Calculated properties

crystal, space group, case, theory, remark, result
Cu3Nb2O8, P-1, "Ti substituting for Nb, 1 in 4", r2SCAN, not the ground state, a-axis lattice constant 5.192 angstrom; b 5.412 angstrom; c 5.965 angstrom; ⟨d⟩ from the doped site to its 6 NNs 2.006 angstrom; relative change in mean atomic volume -1.831 %
Fr₂HgF₂Cl₂(001) surface, "I4/mmm, no. 139", 8.0 Å thick film, HSE06, -, average nearest-neighbour interatomic distance 2.686 angstrom; vertical distance between the film's topmost and bottommost nuclei 4.891 angstrom; minimum distance between any two atoms 2.446 angstrom
PdAu2Ag5, Pbam, -, r2SCAN, -, a-axis lattice constant 5.731 angstrom; b 11.45 angstrom; c 4.137 angstrom
PtAuAg₂(110) surface, "Pmm2, no. 25", 4.6 Å thick film, HSE06, -, calculated energy gap 0.00 eV
TaRh2Zn, I4/mmm, "(100) surface, 6.1 Å film", WC, doubtful: it includes the strain energy of another functional's geometry, surface energy 2.82 J/m^2
CoNiCu₃, -, "(11-20)-oriented film, thickness of about 7 Å, with substitution of the outermost Co by Ir", r2SCAN, -, density of states within about 0.2 eV of the Fermi energy 0.623 states/eV per atom; spin polarization near the Fermi level -38.97 %; maximum spin magnetic moment on a single atom 1.977 μB
B1 CdO(001) surface, -, 7.1 Å thick film, r2SCAN, -, average nearest-neighbour interatomic distance 2.355 angstrom; vertical distance between the film's topmost and bottommost nuclei 4.736 angstrom; minimum distance between any two atoms 2.348 angstrom
Ta₂Fe₃Co(10-10) surface, "P6₃/mmc, no. 194", 8.1 Å thick film, r2SCAN, -, density of states within about 0.2 eV of the Fermi energy 0.926 states/eV per atom; spin polarization near the Fermi level -2.40 %; maximum spin magnetic moment on a single atom 3.081 μB
ordered AlAs₀.₈₇₅Sb₀.₁₂₅, "Cm, no. 8", -, DD-RSH-CAM, -, calculated largest energy gap near the Fermi level 1.673 eV; calculated energy gap between occupied and unoccupied states 1.673 eV
In2PAs, P4/mmm, "(110) surface, 13.9 Å film", HSE06, doubtful: it includes the strain energy of another functional's geometry, surface energy 0.37 J/m^2
Mg₆Sb₂N, "Fm-3m, no. 225", -, LAK, -, formation enthalpy -0.33 eV atom⁻¹
Ge₁₀SiC, "Cm, no. 8", "neutral germanium-site vacancy (VGe) (site 2 of 10), 36-atom cell, chemical potentials of the pure elements", HSE06, doubtful: it includes the strain energy of another functional's geometry, energy of formation 2.68 eV